Simulation summary

With r2SCAN on HSE06 geometries, we obtain for Al on Si's site next to a vacancy of C in 3C-SiC (space group F-43m) (3C polytype, charge 0, spin 1/2, about Cs symmetry, nucleus: C with 4 Si at 1.88 to 1.90 Å, 1.9 Å from the atom with the most spin) (remark: in a test radical the isotropic part was over 25% off the all-electron value) an isotropic ¹³C hyperfine coupling constant of 16.5 MHz and a ¹³C anisotropic hyperfine parameter b (A∥ = a + 2b) of 2.01 MHz.
With DD-PBE0 on HSE06 geometries, we obtain for Sn(C)-v(C) in carbon (space group Fd-3m, cubic) (charge +1, spin 1/2, about C2h symmetry, nucleus: C with 4 C at 1.51 to 1.55 Å, 1.51 Å from the atom with the most spin, mean of 2 alike) an isotropic ¹³C hyperfine coupling constant of -8.13 MHz, a ¹³C anisotropic hyperfine parameter b (A∥ = a + 2b) of 0.78 MHz and a N↑ − N↓ in the atom's Voronoi cell of 0.000 electrons.